Computed values

Crystal & System & Method & Remark & Result \\
\hline
a-InGaZnO (In:Ga:Zn = 2:1:1) with one O atom replaced by N & O site, pre-defect bonds 1.83/1.88 Å to Ga and 2.12 Å to In, E$_F$ = E$_C$, vs. ½N$_2$ and ½O$_2$ & r2SCAN meta-GGA & a learned potential made the glass; not checked against measurements, and a related check on crystals missed; one site in one model & defect formation energy E^f[X^q] for q = +1 5.13 eV; defect formation energy E^f[X^q] for q = -1 4.14 eV \\
Ru(EtCp) adsorbed on Ru(0001) & - & RPBE//rev-vdW-DF2 & the same calculation in rev-vdW-DF2 missed its lab check & formation energy relative to Ru(s), CH$_4$(g) and H$_2$(g) 7.75 eV \\
single absorbed water molecule in amorphous InGaZnO$_4$ (as H2O or 2 OH) & at a site beside a void where it rests at charge 0 as two hydroxyls, with O bonded to In at 2.15 Å, In at 2.25 Å, Ga at 2.27 Å, and O bonded to Zn at 2.05 Å, Zn at 2.12 Å, In at 2.38 Å, Fermi level at the conduction band minimum, against water vapour & HSE06 (relaxed in HSE06) & a learned potential made the glass; not checked against measurements, and a related check on crystals missed; without dispersion; one site in one model & defect formation energy E^f[X^q] for q = 0 -0.27 eV \\
RhCl(PF3) adsorbed on Rh(111) with a precoverage of 4.0 CO nm⁻² & simulation cell of 1.01 nm² in the surface plane & optB88-vdW//rev-vdW-DF2 & the same calculation in rev-vdW-DF2 missed its lab check on clean surfaces & E$_{form}$ (ref. Rh(s), HCl(g), HF(g), PH$_3$(g), H$_2$(g)) -3.33 eV; change in adsorption energy relative to the clean surface (positive = weaker binding) 0.11 eV \\
adsorbed IrF on Ir(211) with preadsorbed B at 16.4 atoms/nm² & A = 1.09 nm² & r2SCAN+rVV10//rev-vdW-DF2 & the same calculation in rev-vdW-DF2 missed its lab check on clean surfaces & formation energy relative to Ir(s), HF(g) and H$_2$(g) -0.99 eV; change in adsorption energy relative to the clean surface (positive = weaker binding) -0.64 eV \\
NH2NH adsorbed on Mo(321) & - & rev-vdW-DF2 & this method missed its lab check & E$_{form}$ using NH$_3$ gas and H$_2$ gas as references -0.35 eV \\
SiCl adsorbed on the Ni/Si termination of NiSi(111) & - & RPBE//rev-vdW-DF2 & the same calculation in rev-vdW-DF2 missed its lab check & formation energy w.r.t. SiH$_4$(g) + HCl(g) + H$_2$(g) -1.41 eV \\
CHC(CH)N adsorbed on Si-terminated CoSi$_2$(111) with 16.1 × 10¹⁴ atoms/cm² of predeposited Si & A = 1.12 nm² & RPBE//rev-vdW-DF2 & the same calculation in rev-vdW-DF2 missed its lab check on clean surfaces & formation energy w.r.t. CH$_4$(g) + NH$_3$(g) + H$_2$(g) 7.07 eV; change in adsorption energy relative to the clean surface (positive = weaker binding) 1.35 eV \\
CH$_2$N/HfSi(210) (Si termination, lattice parameters b < c < a) & - & r2SCAN+rVV10//rev-vdW-DF2 & the same calculation in rev-vdW-DF2 missed its lab check & formation energy w.r.t. CH$_4$(g) + NH$_3$(g) + H$_2$(g) 0.75 eV \\
SiBr2I adsorbed on Si-terminated hexagonal MoSi2(10-11) & - & rev-vdW-DF2 & this method missed its lab check; the surface itself rearranges; some starts fell apart, so it may be short-lived & formation energy w.r.t. HBr(g) + SiH$_4$(g) + HI(g) + H$_2$(g) -3.40 eV \\
SiCH2CHCH2 adsorbate on Si-terminated RhSi(011) with the MnP structure (lattice axes b < a < c) & - & rev-vdW-DF2 & this method missed its lab check & formation energy w.r.t. CH$_4$(g) + SiH$_4$(g) + H$_2$(g) 1.59 eV \\
near-interfacial V_O in an amorphous Al$_2$O$_3$/InGaZn$_4$O$_7$ bilayer, both layers amorphous & 5.0 Å from interface 1 in a-InGaZn$_4$O$_7$, coordinated by 1 Ga and 3 Zn, E$_F$ at the a-InGaZn$_4$O$_7$ VBM, chemical potential referenced to O$_2$ molecules & r2SCAN meta-GGA & one site in one model; includes a wider rearrangement of the stack; not checked against measurements & E^f (q = +1) 2.67 eV; E^f (q = 0) 3.01 eV \\